## wurtz-stannite Cu2CdSiS4, Cd-site Sb (Sb_Cd), sublattice concentration 1/4
PBEsol+D3 results
computed E_gap (HOMO-LUMO): 0.142 eV

## LaHfAu2Ga2 (space group P-6m2)
PBEsol results
atomic volume: 20.3 Å3/atom

## Fe10Si (space group C2/m), (100) slab, 5.0 Å thin film
r²SCAN results
average nearest-neighbor distance: 2.423 angstrom
height difference between the highest and lowest nuclei in the film: 4.507 angstrom
minimum distance between any two atoms: 2.373 angstrom

## Ga4N2AsSb (space group P-4m2), Sb-site P (P_Sb), sublattice concentration 1/4
PBEsol results
remark: doubtful
DOS near E_F (about ±0.4 eV): 0.172 states/eV per atom

## In2Ga2BAs5 (space group Cm), neutral In antisite on the As site (In_As) (site 1 of 5), supercell size: 50 atoms, reference: pure elements
LDA results
remark: doubtful: it includes the strain energy of another functional's geometry
formation energy E_f: 1.19 eV

## Zr4Al (space group I4/m)
PBEsol results
DOS near E_F (about ±0.2 eV): 1.234 states/eV per atom

## AuCu4In (space group F-43m), In-site Sn (Sn_In), sublattice concentration 1/4
r²SCAN results
substitution energy E_sub: 0.34 eV

## ordered Sc0.6Ga0.4N (space group Immm), (001) slab, 7.7 Å thin film
r²SCAN results
electron affinity: 2.79 eV

## CrTe2I (space group C2/m), nanosheet, 2-layer
LDA results
electron affinity: 4.72 eV

## B1 indium(III) phosphide
vdW-DF3-opt2 results
DOS near E_F (about ±0.4 eV): 0.527 states/eV per atom

## Nb2CrFe2Ru (space group C2/m)
SCAN+rVV10 results
remark: doubtful: it includes the strain energy of another functional's geometry
Nb2CrFe3–Nb2CrRu3 mixing energy (R-3m endmembers as reference): -73.23 meV per atom

## Hf3MoC4 (space group P-1), C-site N (N_C) (next to 5 Hf and 1 Mo), sublattice concentration 1/16
r²SCAN+SOC results
DOS near E_F (about ±0.4 eV): 0.310 states/eV per atom

## geikielite (magnesium metatitanate) (space group R-3), Ti-site Zr (Zr_Ti), sublattice concentration 1/8
r²SCAN results
lattice parameter along the a axis: 5.091 angstrom
lattice constant c: 13.91 angstrom
mean distance between the dopant and its 6 nearest neighbours: 2.094 angstrom
relative change in volume per atom: 1.706 %

## A15 V3Al, Al-site Ru (Ru_Al), sublattice concentration 1/8
r²SCAN+rVV10 results
DOS near E_F (about ±0.4 eV): 1.201 states/eV per atom
DOS spin polarization near E_F: -6.76 %
total spin moment per cell: 7.557 Bohr magnetons
maximum atom-resolved spin moment: 0.299 Bohr magnetons

## Y2NiAl (space group P4/mmm)
LDA results
DOS near E_F (about ±0.4 eV): 0.656 states/eV per atom

## Ti5CrRh4 (space group P4/mmm), (110) slab, 4.2 Å thin film
PBEsol results
average nearest-neighbor distance: 2.498 angstrom
height difference between the highest and lowest nuclei in the film: 2.283 angstrom
minimum distance between any two atoms: 2.331 angstrom

## WPt2Ge3 (space group Pmc2_1), neutral Ge self-interstitial (Ge_i), 24 atoms/cell
HSE12 results
DOS near E_F (about ±0.4 eV): 0.215 states/eV per atom

## Pt2B (space group P6_3/mmc), Pt-site Cd (Cd_Pt), sublattice concentration 1/16
r²SCAN results
substitution energy E_sub: -0.08 eV

## CrPd5Au6 (space group Immm), (001) slab, 17.9 Å thin film
optPBE-vdW results
remark: not the ground state
DOS near E_F (about ±0.2 eV): 0.723 states/eV per atom
DOS spin polarization near E_F: 37.45 %
maximum atom-resolved spin moment: 3.447 Bohr magnetons

## YTl2InBr6 (space group R3)
PBEsol results
lattice parameter along the a axis: 7.973 angstrom
lattice constant c: 20.15 angstrom

## H2I3 (space group Fdd2), I-site Te (Te_I) (site 1 of 2), sublattice concentration 1/18
optPBE-vdW results
remark: doubtful
DOS near E_F (about ±0.4 eV): 0.236 states/eV per atom

## Sb6SSe3Te5 (space group Cm), nanosheet, 1 layer thick
SevenNet-0+D3(BJ) (machine-learned potential) results
formation energy from the elements: -0.14 eV/atom

## Zr6C2N (space group P-31m)
r²SCAN results
remark: doubtful: the cell's symmetry or starting geometry may have kept it from a lower structure
DOS near E_F (about ±0.4 eV): 0.756 states/eV per atom

## Mg2CdZnSe4 (space group I-42m), (100) surface, 14.8 Å film
WC results
remark: doubtful: it includes the strain energy of another functional's geometry
E_surf: 1.12 J m⁻²

## Te2As2Se (space group R-3m), nanosheet, 2-layer
HSE03 results
computed smallest valence-to-conduction band gap at the same k-point: 1.066 eV

## Ta2NbWC4 (space group R3m)
r²SCAN results
lattice parameter along the a axis: 3.142 angstrom
lattice constant c: 30.74 angstrom
crystal density: 13.02 g/cm^3
average nearest-neighbor distance: 2.209 angstrom
minimum distance between any two atoms: 2.191 angstrom

## YbPb3 (space group Pm-3m), (111) slab, 5.6 Å thin film
TM results
remark: 4f levels left out
computed band gap E_g: 0.00 eV
experiment: bulk YbPb3 (L1_2, Pm-3m): band gap 0 eV (a metal, no gap)

## Ba4OBr6 (space group P6_3mc), Ba-site Y (Y_Ba) (10-fold site), sublattice concentration 1/16
PBEsol results
substitution energy E_sub: 2.53 eV

## Cd5Zn3S7Se (space group P3m1), neutral S vacancy (site 6 of 7), 48-atom cell, from the pure elements
HSE06 results
remark: doubtful: it includes the strain energy of another functional's geometry
formation energy E_f: 2.71 eV

## Ba4PbAt4 (space group C2/m), (001) surface, 10.6 Å film
PBEsol results
computed band gap E_g: 0.32 eV

## Ga3AlN3P (space group R3m), C substituting for N, 1 in 12
PBEsol results
remark: doubtful
total spin moment per cell: 0.000 Bohr magnetons
maximum atom-resolved spin moment: 0.000 Bohr magnetons

## Sc3Zr (space group P-6m2)
vdW-DF2 results
DOS near E_F (about ±0.4 eV): 1.657 states/eV per atom